Computed values

| Compound | Case | Theory | Remark | Overall reaction energy per removed atom [eV] |
|---|---|---|---|---|
| fluorinated monoclinic ZrO2(-111), with 18.0 F per nm² | reaction Zr* + 4 F* + HI(g) → Zr vacancy + ZrF3I(g) + HF(g) at a top Zr atom (originally bonded to 6 F; already out on the surface, 6.4 Å from its lattice site), in a rebuilt form of the surface, 1.33 nm² cell | rev-vdW-DF2//r2SCAN+rVV10 | r2SCAN+rVV10 missed its lab check on which materials etch; the surface has many rebuilt forms, and lower ones may exist; the surface is metastable, as it has a lower form | 2.38 |
| (001) SnF<sub>4</sub> | reaction Sn* + 4 F* + 4 Si(CH3)3(OCH3)(g) → Sn vacancy + Sn(OCH3)4(g) + 4 SiF(CH3)3(g) at a top Sn atom (originally bonded to 6 F), 1.65 nm² cell | HSE06-D3(BJ)//r2SCAN+rVV10 | r2SCAN+rVV10 missed its lab check on which materials etch | 3.14 |